Mg_{B} in boron nitride (BN) (F-43m, No. 216) (Δμ_i = 0 for all elements, relative to the elemental phases) was studied in HSE (remark: not converged with the cell's size; not checked against measurements), where its formation energy E_f of the defect with charge +1 for a Fermi level at the top of the valence band equals 7.23 eV. Within r2SCAN with HSE06 band edges, Y_{Al} in wurtzite aluminum nitride (P63mc, No. 186) (under the most favourable growth conditions for the dopant, Δμ_Y = -1.03 eV and Δμ_Al = -0.37 eV relative to the elemental phases) (remark: not converged with the cell's size; not checked against measurements) is found to have a formation energy E_f of the defect with charge 0 for a Fermi level at the top of the valence band of 2.14 eV, a formation energy E_f of the defect with charge -1 for a Fermi level at the top of the valence band of 8.05 eV and a formation energy for E_F in the middle of the band gap of 2.14 eV. N_{i} in C-type yttrium oxide (dopant-favourable growth limit, μ_N − μ_N(elemental) = -1.03 eV) was studied in r2SCAN with HSE06 band edges (remark: a lower state may be missing; not checked against measurements), where its formation energy E_f of the defect with charge +3 for a Fermi level at the top of the valence band equals 0.36 eV, its formation energy E_f of the defect with charge +2 for a Fermi level at the top of the valence band equals 1.09 eV, its formation energy E_f of the defect with charge +1 for a Fermi level at the top of the valence band equals 2.94 eV, its formation energy E_f of the defect with charge 0 for a Fermi level at the top of the valence band equals 4.83 eV, its formation energy E_f of the defect with charge -1 for a Fermi level at the top of the valence band equals 7.76 eV and its formation energy E_f of the defect with charge -2 for a Fermi level at the top of the valence band equals 11.41 eV. Within r2SCAN with HSE06 band edges, Zr_{Ge} in GeSi3 (P-4m2, No. 115) (chemically ordered alloy, growth conditions giving the lowest formation energy, Δμ(Zr) = -1.99 eV, Δμ(Ge) = 0 eV with respect to elemental Zr and Ge) (remark: the defect may not keep this charge in a larger cell; not checked against measurements) is found to have a formation energy E_f of the defect with charge +1 for a Fermi level at the top of the valence band of 4.45 eV and a formation energy E_f of the defect with charge -1 for a Fermi level at the top of the valence band of 5.64 eV. Within r2SCAN with HSE06 band edges, Mo_{Te} in α-tellurium dioxide (P41212, No. 92) (under the most favourable growth conditions for the dopant, Δμ_Mo = -3.62 eV and Δμ_Te = 0 eV relative to the elemental phases) (remark: not checked against measurements) is found to have a formation energy E_f of the defect with charge +2 for a Fermi level at the top of the valence band of -2.35 eV, a formation energy E_f of the defect with charge +1 for a Fermi level at the top of the valence band of -0.06 eV, a formation energy E_f of the defect with charge 0 for a Fermi level at the top of the valence band of 1.95 eV, a formation energy E_f of the defect with charge -1 for a Fermi level at the top of the valence band of 4.73 eV, a formation energy E_f of the defect with charge -2 for a Fermi level at the top of the valence band of 8.14 eV and a formation energy for E_F in the middle of the band gap of 1.81 eV. Within r2SCAN with HSE06 band edges, Zn_{i} in cubic gallium arsenide (dopant-favourable growth limit, μ_Zn − μ_Zn(elemental) = 0 eV) (remark: a lower state may be missing; not checked against measurements) is found to have a formation energy E_f of the defect with charge +2 for a Fermi level at the top of the valence band of 1.01 eV, a formation energy E_f of the defect with charge +1 for a Fermi level at the top of the valence band of 1.86 eV, a formation energy E_f of the defect with charge 0 for a Fermi level at the top of the valence band of 2.96 eV and a formation energy for E_F in the middle of the band gap of 2.37 eV. C_{i} in c-boron arsenide (dopant-favourable growth limit, μ_C − μ_C(elemental) = 0 eV) was studied in r2SCAN with HSE06 band edges (remark: a lower state may be missing; not checked against measurements), where its formation energy E_f of the defect with charge +2 for a Fermi level at the top of the valence band equals 5.58 eV, its formation energy E_f of the defect with charge +1 for a Fermi level at the top of the valence band equals 4.82 eV, its formation energy E_f of the defect with charge 0 for a Fermi level at the top of the valence band equals 5.59 eV, its formation energy E_f of the defect with charge -1 for a Fermi level at the top of the valence band equals 6.67 eV, its formation energy E_f of the defect with charge -2 for a Fermi level at the top of the valence band equals 8.88 eV and its formation energy for E_F in the middle of the band gap equals 5.59 eV. Within r2SCAN with HSE06 band edges, La_{Hf} in HZO (HfZrO4) (Cmmm, No. 65) (under the most favourable growth conditions for the dopant, Δμ_La = -8.08 eV and Δμ_Hf = -9.21 eV relative to the elemental phases) (remark: the host itself is unstable; the chemical potentials are unsure; not checked against measurements) is found to have a formation energy E_f of the defect with charge +1 for a Fermi level at the top of the valence band of 3.13 eV, a formation energy E_f of the defect with charge -1 for a Fermi level at the top of the valence band of 3.62 eV and a formation energy for E_F in the middle of the band gap of 0.97 eV. Fe_{Ti} in cubic strontium titanate (under the most favourable growth conditions for the dopant, Δμ_Fe = -2.93 eV and Δμ_Ti = -8.78 eV relative to the elemental phases) was studied in r2SCAN with HSE06 band edges (remark: not checked against measurements), where its formation energy E_f of the defect with charge +1 for a Fermi level at the top of the valence band equals -0.94 eV, its formation energy E_f of the defect with charge 0 for a Fermi level at the top of the valence band equals 0.51 eV, its formation energy E_f of the defect with charge -1 for a Fermi level at the top of the valence band equals 1.91 eV, its formation energy E_f of the defect with charge -2 for a Fermi level at the top of the valence band equals 4.75 eV and its formation energy for E_F in the middle of the band gap equals 0.25 eV. C_{As} in monoclinic arsenic telluride (4i Wyckoff site, 3 Te neighbours, mean distance 2.67 Å, most favourable growth conditions, Δμ_C = 0 eV and Δμ_As = -0.02 eV relative to the elemental phases) was studied in r2SCAN+rVV10 with HSE06 band edges (remark: a lower state may be missing; not checked against measurements), where its formation energy E_f of the defect with charge +1 for a Fermi level at the top of the valence band equals 3.16 eV, its formation energy E_f of the defect with charge 0 for a Fermi level at the top of the valence band equals 3.61 eV, its formation energy E_f of the defect with charge -1 for a Fermi level at the top of the valence band equals 4.33 eV and its formation energy for E_F in the middle of the band gap equals 3.54 eV. Within r2SCAN with HSE06 band edges, Co on Ga's site in wurtzite GaN (P63mc) (in the growth that favours it most, with chemical potentials relative to the elements of -0.12 eV for Co and -0.27 eV for Ga) (remark: not checked against measurements) is found to have a formation energy E_f of the defect with charge +2 for a Fermi level at the top of the valence band of 1.43 eV, a formation energy E_f of the defect with charge +1 for a Fermi level at the top of the valence band of 1.81 eV, a formation energy E_f of the defect with charge 0 for a Fermi level at the top of the valence band of 2.52 eV, a formation energy E_f of the defect with charge -1 for a Fermi level at the top of the valence band of 4.32 eV and a formation energy for E_F in the middle of the band gap of 2.52 eV. Within r2SCAN with HSE06 band edges, As_{i} in ferroelectric lithium niobate (dopant-favourable growth limit, μ_As − μ_As(elemental) = 0 eV) (remark: a lower state may be missing; the guest may have taken a host atom's site; not checked against measurements) is found to have a formation energy E_f of the defect with charge +3 for a Fermi level at the top of the valence band of -6.99 eV. Within r2SCAN+rVV10 with HSE06 band edges, B_{W} in 2H-tungsten disulfide (under the most favourable growth conditions for the dopant, Δμ_B = -0.75 eV and Δμ_W = -2.15 eV relative to the elemental phases) (remark: an unsure finite-size correction; not checked against measurements) is found to have a formation energy E_f of the defect with charge -3 for a Fermi level at the top of the valence band of 7.32 eV. Ge_{Sb} in zinc-blende aluminum antimonide (under the most favourable growth conditions for the dopant, Δμ_Ge = 0 eV and Δμ_Sb = -0.48 eV relative to the elemental phases) was studied in r2SCAN+rVV10 with HSE06 band edges + a hydrogenic model with r2SCAN's band mass (remark: not checked against measurements), where its formation energy E_f of the defect with charge 0 for a Fermi level at the top of the valence band equals 0.92 eV. W_{Ge} in rhombohedral germanium telluride (under the most favourable growth conditions for the dopant, Δμ_W = -0.17 eV and Δμ_Ge = 0 eV relative to the elemental phases) was studied in r2SCAN+rVV10 with HSE06 band edges (remark: not checked against measurements), where its formation energy E_f of the defect with charge +4 for a Fermi level at the top of the valence band equals 2.69 eV, its formation energy E_f of the defect with charge +1 for a Fermi level at the top of the valence band equals 2.07 eV and its formation energy for E_F in the middle of the band gap equals 2.43 eV. Within r2SCAN with HSE06 band edges, As_{O} in PZT 50/50 (Pb2ZrTiO6) (R3m, No. 160) (Wyckoff position 9b, surrounded by 1 zirconium, 1 titanium and 1 lead atoms at 2.19 Å on average, optimal growth conditions for forming this defect, arsenic and oxygen chemical potentials of -0.07 and -2.35 eV relative to the pure elements) (remark: an unsure finite-size correction; not checked against measurements) is found to have a formation energy E_f of the defect with charge +5 for a Fermi level at the top of the valence band of -6.17 eV. Within HSE, La_{W} in 2H-tungsten diselenide (P63/mmc, No. 194) (Δμ_i = 0 for all elements, relative to the elemental phases) (remark: not converged with the cell's size; a hybrid suits this metal reservoir poorly; not checked against measurements) is found to have a formation energy E_f of the defect with charge 0 for a Fermi level at the top of the valence band of 1.23 eV and a formation energy E_f of the defect with charge -2 for a Fermi level at the top of the valence band of 2.51 eV. Within HSE, interstitial P in Si2ON2 (Cmc21) (with the pure elements as reservoirs) (remark: a lower state may be missing; not checked against measurements) is found to have a formation energy E_f of the defect with charge -1 for a Fermi level at the top of the valence band of 8.42 eV and a formation energy E_f of the defect with charge -3 for a Fermi level at the top of the valence band of 19.44 eV. Within r2SCAN with HSE06 band edges, Pb_{C} in 4H-silicon carbide (P63mc, No. 186) (2b site, 4-fold coordinated by Si, average neighbour distance 1.88 Å, at the chemical potentials giving the lowest formation energy, μ_Pb = 0 eV and μ_C = -0.59 eV referenced to the elements) (remark: not converged with the cell's size; the defect may not keep this charge in a larger cell; an unsure finite-size correction; not checked against measurements) is found to have a formation energy E_f of the defect with charge +5 for a Fermi level at the top of the valence band of 7.45 eV and a formation energy E_f of the defect with charge +4 for a Fermi level at the top of the valence band of 6.87 eV. Zn_{i} in α-quartz germanium dioxide (dopant-favourable growth limit, μ_Zn − μ_Zn(elemental) = -1.01 eV) was studied in r2SCAN with HSE06 band edges (remark: a lower state may be missing; not checked against measurements), where its formation energy E_f of the defect with charge +2 for a Fermi level at the top of the valence band equals -5.45 eV, its formation energy E_f of the defect with charge 0 for a Fermi level at the top of the valence band equals 2.66 eV and its formation energy for E_F in the middle of the band gap equals 0.03 eV. Within r2SCAN with HSE06 band edges, interstitial Au in zinc-blende AlAs (F-43m) (in the growth that favours it most, with chemical potentials relative to the elements of 0 eV for Au) (remark: a lower state may be missing; not checked against measurements) is found to have a formation energy E_f of the defect with charge +1 for a Fermi level at the top of the valence band of 1.12 eV and a formation energy E_f of the defect with charge -1 for a Fermi level at the top of the valence band of 4.33 eV. B_{i} in B-niobium pentoxide (C2/c, No. 15) (dopant-favourable growth limit, μ_B − μ_B(elemental) = -1.87 eV) was studied in r2SCAN with HSE06 band edges + a polaron self-interaction correction (remark: a lower state may be missing; not checked against measurements), where its formation energy E_f of the defect with charge +2 for a Fermi level at the top of the valence band equals -5.56 eV. Within r2SCAN with HSE06 band edges, B_{i} in ferroelectric orthorhombic hafnium oxide (dopant-favourable growth limit, μ_B − μ_B(elemental) = -0.17 eV) (remark: a lower state may be missing; not checked against measurements) is found to have a formation energy E_f of the defect with charge +3 for a Fermi level at the top of the valence band of -7.67 eV, a formation energy E_f of the defect with charge +2 for a Fermi level at the top of the valence band of -3.31 eV, a formation energy E_f of the defect with charge +1 for a Fermi level at the top of the valence band of 0.48 eV, a formation energy E_f of the defect with charge 0 for a Fermi level at the top of the valence band of 4.85 eV, a formation energy E_f of the defect with charge -1 for a Fermi level at the top of the valence band of 8.95 eV and a formation energy for E_F in the middle of the band gap of 1.45 eV. Within r2SCAN with HSE06 band edges, C_{P} in zinc-blende aluminum phosphide (under the most favourable growth conditions for the dopant, Δμ_C = 0 eV and Δμ_P = -1.11 eV relative to the elemental phases) (remark: not checked against measurements) is found to have a formation energy E_f of the defect with charge -1 for a Fermi level at the top of the valence band of 2.32 eV and a formation energy for E_F in the middle of the band gap of 1.18 eV. Within HSE, C_{i} in hafnon (hafnium silicate) (Δμ_i = 0 for all elements, relative to the elemental phases) (remark: a lower state may be missing; not checked against measurements) is found to have a formation energy E_f of the defect with charge -2 for a Fermi level at the top of the valence band of 16.00 eV. Within r2SCAN+rVV10 with HSE06 band edges + a hydrogenic model with r2SCAN's band mass, La_{Ge} in α-germanium selenide (under the most favourable growth conditions for the dopant, Δμ_La = -5.33 eV and Δμ_Ge = 0 eV relative to the elemental phases) (remark: not converged with the cell's size; not checked against measurements) is found to have a formation energy E_f of the defect with charge 0 for a Fermi level at the top of the valence band of 1.68 eV. Mg_{i} in zinc-blende ZnSe (F-43m, No. 216) (dopant-favourable growth limit, μ_Mg − μ_Mg(elemental) = -1.24 eV) was studied in r2SCAN with HSE06 band edges + a hydrogenic model with r2SCAN's band mass (remark: a lower state may be missing; not checked against measurements), where its formation energy E_f of the defect with charge +1 for a Fermi level at the top of the valence band equals 1.47 eV and its formation energy E_f of the defect with charge 0 for a Fermi level at the top of the valence band equals 3.87 eV. Ge on In's site in ZnInGaO4 (R3m) (in the growth that favours it most, with chemical potentials relative to the elements of 0 eV for Ge and -0.34 eV for In) was studied in r2SCAN with HSE06 band edges (remark: not checked against measurements), where its formation energy E_f of the defect with charge +1 for a Fermi level at the top of the valence band equals -2.10 eV and its formation energy for E_F in the middle of the band gap equals -0.59 eV. Within r2SCAN with HSE06 band edges, P_{O} in wurtzite zinc oxide (P63mc, No. 186) (under the most favourable growth conditions for the dopant, Δμ_P = -0.73 eV and Δμ_O = -3.28 eV relative to the elemental phases) (remark: an unsure finite-size correction; not checked against measurements) is found to have a formation energy E_f of the defect with charge +4 for a Fermi level at the top of the valence band of -2.40 eV and a formation energy E_f of the defect with charge +3 for a Fermi level at the top of the valence band of -1.08 eV. La_{Si} in zirconium silicate (ZrSiO4) (I41/amd, No. 141) (under the most favourable growth conditions for the dopant, Δμ_La = -8.22 eV and Δμ_Si = -7.11 eV relative to the elemental phases) was studied in r2SCAN with HSE06 band edges + a polaron self-interaction correction (remark: not converged with the cell's size; not checked against measurements), where its formation energy E_f of the defect with charge 0 for a Fermi level at the top of the valence band equals 6.55 eV. Within r2SCAN with HSE06 band edges, S_{N} in GaAl7N8 (Cm, No. 8) (ordered alloy, 4-fold Al-coordinated 4b site, mean host bond length 1.89 Å, optimal growth conditions for incorporation on this site, μ(S) = -1.55 eV and μ(N) = -1.3 eV with respect to the elements) (remark: a lower state may be missing; not converged with the cell's size; not checked against measurements) is found to have a formation energy E_f of the defect with charge +1 for a Fermi level at the top of the valence band of -0.23 eV and a formation energy for E_F in the middle of the band gap of 2.39 eV. Y_{Zr} in zirconia (ZrO2) (Pca21, No. 29) (under the most favourable growth conditions for the dopant, Δμ_Y = -8.41 eV and Δμ_Zr = -8.99 eV relative to the elemental phases) was studied in r2SCAN with HSE06 band edges + a polaron self-interaction correction (remark: not checked against measurements), where its formation energy E_f of the defect with charge 0 for a Fermi level at the top of the valence band equals 2.00 eV.